We ran derived from Berry phases for the Born charges (r2SCAN+U) on calcium vanadium oxide (Ca2VO3) (P-3m1) and found that its largest principal Born charge of V is 1.92 e. We ran derived from Berry phases for the Born charges (r2SCAN+U) on copper(II) metavanadate (P-1) and found that its largest principal Born charge of V is 6.07 e.